We ran PBEsol on Cd4SiS6 in Cc and found that its electron band mass is 0.18 m_0.
When Zn2InGa3O8 (zinc indium gallium oxide) in R-3m is calculated with LDA, the electron band mass is 0.23 m_0.
We ran revTPSS on KLuS2 (potassium lutetium sulfide) in R-3m and found that its electron band mass is 0.46 m_0.
We ran PBEsol on In5GaAl2N8 (indium gallium aluminum nitride) in Cm and found that its electron band mass is 0.09 m_0.
We ran PBEsol on ordered In0.8Ga0.2P in Imm2 and found that its electron band mass is 0.06 m_0.
We ran PBE on ordered Ge1.5Si1.5N4 in P-6 (-2.25% biaxial strain in the (0001) plane) and found that its electron band mass is 0.40 m_0.
When CdHgZr2S6 (cadmium mercury zirconium sulfide) in R32 is calculated with LDA, the electron band mass is 0.38 m_0.
We ran PBE on AlB2N2P in P3m1 and found that its electron band mass is 0.41 m_0.